Computed values

According to PBEsol+DMFT, the (100) surface of BaRuIrAs2 (space group I-4m2) (8.2 Å film) has a largest lasting moment of a d shell in the paramagnet of 0.325 μB, a largest instantaneous moment of a d shell of 1.515 μB and a mass enhancement of the quasiparticles of 1.160. At the PBEsol+DMFT level, a (100)-oriented surface of strontium vanadium cobalt phosphide SrVCoP$_2$ (space group I$\bar{4}$m2, no. 119) (film thickness 3.8 Å) shows a largest lasting moment of a d shell in the paramagnet of 1.590 μB and a largest instantaneous moment of a d shell of 2.314 μB. At the PBEsol+DMFT level, a neutral zinc-on-chromium antisite defect in B$_2$CrO$_6$Zn (space group R$\bar{3}$, no. 148) (supercell of 40 atoms) shows a largest lasting moment of a d shell in the paramagnet of 2.616 μB and a largest instantaneous moment of a d shell of 2.897 μB. According to PBEsol+DMFT, C$_2$N$_2$NbTa$_3$ (space group P$\bar{6}$m2, no. 187) has a largest lasting moment of a d shell in the paramagnet of 0.054 μB, a largest instantaneous moment of a d shell of 1.655 μB and a mass enhancement of the quasiparticles of 1.018.